Computed values

formula & symmetry & theory & result \\
\hline
TaRh4Zn3 & P4/mmm & r2SCAN & mean Ta Bader volume 12.2 Å3; mean Rh Bader volume 16.6 Å3; mean Zn Bader volume 10.8 Å3 \\
ordered Ba₀.₂Ca₀.₈Au & No. 123 & r2SCAN & mean Ba Bader volume 26.1 Å3; mean Ca Bader volume 13.9 Å3; mean Au Bader volume 33.5 Å3 \\